First-principles data

| formula | space group | system | lab value | theory | result |
|---|---|---|---|---|---|
| hexagonal Nb1 Se1 Te1 | P6₃mc, #186 | two-dimensional (2D) nanosheet, 1L | - | rev-vdW-DF2 | energy of cleavage 0.4 J/m^2 |
| stishovite (SiO2) | P42/mnm | (100) surface, 6.3 Å film | SiO2 (amorphous): electron affinity = 0.9 eV (300 K, approximate) | WC | electron affinity χ 4.0 eV |